We ran DFT (PBEsol) on a neutral germanium antisite on the cobalt site in tetragonal CoNbGe2 in No. 129 (32-atom supercell, referenced to the pure elements) and found that its formation energy is 1.36 eV.
We ran DFT (r2SCAN) on a sheet of TaMn2S6 in C2/m (1 layer) (remark: doubtful: it includes the strain energy of another functional's geometry) and found that its formation energy is -0.91 eV/atom.
We ran TM on Cs2CuMnI3Cl3 in Fmm2 and found that its largest spin moment on one atom is 4.203 μB.
When orthorhombic LaYTe2O2 in No. 41 is calculated with HSEsol, the density of states within about 0.4 eV of the Fermi level is 0.133 states/eV per atom.
We ran DFT (PBEsol) on tetragonal Hf2CrSi2(1 0 0) surface in No. 127 (film 12.8 angstroms in thickness) and found that its work function is 3.88 eV.
When a neutral zirconium interstitial in tetragonal Zr2CoAl8 in No. 123 (33-atom supercell, referenced to the pure elements) is calculated with MACE-MPA-0 (machine-learned potential), the formation energy is 1.69 eV.
We ran rMS-RPBEl on Sc2HfB6 in P6/mmm and found that its density of states within about 0.4 eV of the Fermi level is 0.235 states/eV per atom.
When the (100) surface of Ni2CuAl in I4/mmm (9.3 Å film) is calculated with DFT-LDA, the density of states within about 0.2 eV of the Fermi level is 0.447 states/eV per atom.